Simulation summary

the reaction Ru(dmbd)(CO)3* → Ru(dmbd)(CO)2* + CO* on Ru(0001) precovered with 3.8 CO per nm² (1.59 nm² cell, dmbd: 2,3-dimethylbutadiene) was studied in harmonic transition-state theory on optB88-vdW//rev-vdW-DF2 (remark: the same calculation in rev-vdW-DF2 missed its lab check on clean surfaces' barriers; a ligand is bound by another atom than usual; an adsorbed state may be short-lived; may be too fast, as any rise to the separated fragments isn't counted), where its log10 of the forward rate constant in s⁻¹ (200 °C) equals 9.1, its log10 of the forward rate constant in s⁻¹ (300 °C) equals 9.8 and its log10 of the forward rate constant in s⁻¹ (400 °C) equals 10.3. Within harmonic transition-state theory on optB88-vdW//rev-vdW-DF2, the reaction MoCp2Cl2* → MoCp2Cl* + Cl* on Mo(110) precovered with 9.1 NH per nm² (1.75 nm² cell) (remark: the same calculation in rev-vdW-DF2 missed its lab check on clean surfaces' barriers; the layer rearranges into a higher form than its reference, and a lower one may exist; an adsorbed state may be short-lived; the layer has a lower arrangement that the search missed; may be too fast, as any rise to the separated fragments isn't counted) is found to have a log10 of the forward rate constant in s⁻¹ (200 °C) of 12.1, a log10 of the forward rate constant in s⁻¹ (300 °C) of 12.2 and a log10 of the forward rate constant in s⁻¹ (400 °C) of 12.3.